First-principles data

We ran r²SCAN shifted to the HSE06 gap on Pb2TiO4 (space group #62) and found that its refractive index in the long-wavelength limit is 2.19, its electronic dielectric constant is 4.80, its refractive index at a wavelength of 589 nm is 2.28, its birefringence Δn at long wavelengths is 0.072, its birefringence at a wavelength of 589 nm is 0.081 and its Abbe coefficient is 19.
When ZrIrSi (space group #62) is calculated with r2SCAN, the ⟨q_Bader⟩(Zr) is 1.68 e, the ⟨q_Bader⟩(Ir) is -1.79 e and the ⟨q_Bader⟩(Si) is 0.12 e.